Bi4Au3Sm3 (I-43d) by r2SCAN+rVV10 → nearest-neighbour bond length d(Au–Bi) 2.86 Å, nearest-neighbour bond length d(Sm–Au) 3.10 Å